First-principles data

Al-terminated γ-TiAl(110) with one Al atom replaced by O at a depth of 2.7 Å, Miller indices in the 4-atom cell setting, O relaxes out of the substitutional position / r2SCAN+rVV10 on rescaled rev-vdW-DF2 geometries (remark: the same calculation in rev-vdW-DF2 missed its lab check on pure metals; the slab may have a lower magnetic state) / substitution energy (O taken from gaseous H2O minus H2, Al returned to solid Al): 0.33 eV / segregation energy (from the like site 5.5 Å deep, negative if this site is favored): -0.14 eV
B in place of one Si atom 1.5 Å below the Si-terminated CoSi2(111) surface / rev-vdW-DF2 (remark: this method missed its lab check on pure metals; the thin clean slab is slightly more stable with its upper planes slid) / substitution energy (B taken from gaseous BH3 minus 3/2 H2, Si returned to solid Si): 0.43 eV
substitutional Mg at a site 2.2 Å below the Ir(111) surface / rev-vdW-DF2 (remark: this method missed its lab check on pure metals) / substitution energy (Mg taken from solid Mg, Ir returned to solid Ir): -1.01 eV / segregation energy (from the like site 4.4 Å deep, negative if this site is favored): -0.52 eV
As_Sc in Al3Sc(111) (Al/Sc-terminated, site depth 0.2 Å), arsenic relaxes away from the ideal site / BEEF-vdW on rescaled rev-vdW-DF2 geometries (remark: the same calculation in rev-vdW-DF2 missed its lab check on pure metals) / substitution energy (As taken from gaseous AsH3 minus 3/2 H2, Sc returned to solid Sc): 1.01 eV / segregation energy (from the like site 4.9 Å deep, negative if this site is favored): -1.34 eV
N in place of one Zr atom 4.3 Å below the Si-terminated ZrSi2(021) surface, axes c < a < b, N relaxes off the site / RPBE on rescaled rev-vdW-DF2 geometries (remark: the same calculation in rev-vdW-DF2 missed its lab check on pure metals) / substitution energy (N taken from gaseous NH3 minus 3/2 H2, Zr returned to solid Zr): 4.34 eV / segregation energy (from the like site 4.6 Å deep, negative if this site is favored): -0.44 eV
S_Cu defect 1.0 Å beneath the Al-terminated (001) surface of θ-CuAl2, sulfur relaxes away from the ideal site / BEEF-vdW on rescaled rev-vdW-DF2 geometries (remark: the same calculation in rev-vdW-DF2 missed its lab check on pure metals) / substitution energy (S taken from gaseous H2S minus H2, Cu returned to solid Cu): -0.99 eV
one Si atom in Ru(0001) (substitutional site, top surface layer) / rev-vdW-DF2 (remark: this method missed its lab check on pure metals) / substitution energy (Si taken from solid Si, Ru returned to solid Ru): -1.58 eV / segregation energy (from the like site 4.2 Å deep, negative if this site is favored): -1.31 eV
Hf in place of one Mo atom 4.0 Å below the stepped Mo(321) surface / rev-vdW-DF2 (remark: this method missed its lab check on pure metals) / substitution energy (Hf taken from solid Hf, Mo returned to solid Mo): -0.45 eV
N in place of one Si atom in the top plane of the Si/Ti-terminated C54-TiSi2(131) surface, lattice constants ordered a < b < c, nitrogen displaced from the site upon relaxation / r2SCAN+rVV10 on rescaled rev-vdW-DF2 geometries (remark: the same calculation in rev-vdW-DF2 missed its lab check on pure metals; metastable, as a structure with a displaced host atom lies lower) / substitution energy (N taken from gaseous NH3 minus 3/2 H2, Si returned to solid Si): 0.87 eV / segregation energy (from the like site 4.6 Å deep, negative if this site is favored): -1.86 eV
Cu substituting for one Si atom 2.1 Å beneath the Ru/Si-terminated (110) surface of CsCl-type RuSi / BEEF-vdW on rescaled rev-vdW-DF2 geometries (remark: the same calculation in rev-vdW-DF2 missed its lab check on pure metals) / substitution energy (Cu taken from solid Cu, Si returned to solid Si): 1.56 eV / segregation energy (from the like site 4.2 Å deep, negative if this site is favored): 0.22 eV
Al in place of one Cu atom 3.7 Å below the Cu(110) surface / r2SCAN+rVV10 on rescaled rev-vdW-DF2 geometries (remark: the same calculation in rev-vdW-DF2 missed its lab check on pure metals) / substitution energy (Al taken from solid Al, Cu returned to solid Cu): -0.69 eV
As in place of one Si atom in the top plane of the Si-terminated hexagonal MoSi2(10-11) surface / BEEF-vdW on rescaled rev-vdW-DF2 geometries (remark: the same calculation in rev-vdW-DF2 missed its lab check on pure metals) / substitution energy (As taken from gaseous AsH3 minus 3/2 H2, Si returned to solid Si): -1.44 eV / segregation energy (from the like site 4.5 Å deep, negative if this site is favored): -1.72 eV